Calculated properties

formula  system  method  remark  result
amorphous SiO₂ film surface with an areal OH density of 4.1/nm²  reaction O-[C5H10F3Si]* + HfCl4 → O-HfCl3* + [C5H10F3Si]Cl at a full inhibitor layer of (dimethylamino)dimethyl(3,3,3-trifluoropropyl)silane (bound by SiMe2(C2H4CF3)(NMe2) + H* → SiC5H10F3* + C2H7N; 2.1 per nm²), less one molecule per cell,, 1.45 nm² slab cell, gas phase at 10 Pa  transition-state theory on rev-vdW-DF2//r2SCAN+rVV10  not checked against measurements; one patch of a glass that a learned potential made; the slab has a lower form; with estimated vibrations  log10 of the net rate per site in s⁻¹ at 150 °C, ignoring competing reactions -7.4; log10 of the net rate per site in s⁻¹ at 250 °C, ignoring competing reactions -6.2; log10 of the net rate per site in s⁻¹ at 350 °C, ignoring competing reactions -5.3
bare W(110)  reaction Al(iBu)3 → C12H26Al* + H* (by C-H scission; Al(iBu)3 = triisobutylaluminium) at a full inhibitor layer of butanethiol (bound by BuSH → C4H9S* + ½ H2; 6.1 per nm²), less one molecule per cell,, 1.48 nm² cell, gas at 10 Pa  transition-state theory on optB88-vdW//r2SCAN+rVV10  not checked against measurements; an unconfirmed saddle; the reference layer relaxed to a lower form; with estimated vibrations  kB T² d ln k/dT for the reaction from the adsorbed state at 250 °C 1.06 eV; log10(k/s⁻¹) from the adsorbed state at 250 °C 1.6; decadic logarithm of the reverse reaction rate constant, k in s⁻¹, at 250 °C 9.0; log10 of the fraction of impinging molecules that react at 250 °C -9.2
(2×2)-O/Ru(0001) with 1/4 ML of O at hcp sites  reaction [C4H9S]* + HfCl4 → Cl* + [C4H9S]HfCl3* at a full inhibitor layer of butanethiol (bound by BuSH → C4H9S* + ½ H2; 5.7 per nm²), less one molecule per cell,, 1.76 nm² slab cell, gas phase at 10 Pa  transition-state theory on r2SCAN+rVV10  not checked against measurements; from a constrained structure, not a true saddle; the reference layer relaxed to a lower form; the top may be a constrained point on the way into the layer; with estimated vibrations  log10 of the net rate per site in s⁻¹ at 150 °C, ignoring competing reactions -17.7; log10 of the net rate per site in s⁻¹ at 250 °C, ignoring competing reactions -14.3; log10 of the net rate per site in s⁻¹ at 350 °C, ignoring competing reactions -12.0
TiN (100), bare  W(CO)6 adsorbed on a full inhibitor layer of aniline (bound by aniline → C6H6N* + ½ H2; 4.5 per nm²), cell footprint 1.78 nm²  optB88-vdW//r2SCAN+rVV10  not checked against measurements; its electronic state is in doubt  energy change on adsorption of the intact molecule (negative if bound) -0.42 eV
Cu(111) (clean surface)  reaction Rh(acac)3 → C15H20O6Rh* + H* (by C-H scission; Rh(acac)3 = tris(acetylacetonato)rhodium), cell footprint 1.48 nm²  optB88-vdW//r2SCAN+rVV10  r2SCAN+rVV10 missed its lab check on barriers  ΔE‡ relative to the separated reactants 0.22 eV
amorphous HfO2 with 6.7 OH per nm²  reaction O-[C6H12BO2]* + HfCl4 → O-HfCl3* + [C6H12BO2]Cl at a full inhibitor layer of pinacolborane (bound by HBpin + H* → BC6H12O2* + H2; 3.3 per nm²), less one molecule per cell,, 1.19 nm² cell  r2SCAN+rVV10  one patch of a glass that a learned potential made  dTS(B–Cl), reacting atoms 1.85 Å; dTS(Hf–O), reacting atoms 1.98 Å; dTS(B–O), reacting atoms 2.21 Å; dTS(Hf–Cl), reacting atoms 2.59 Å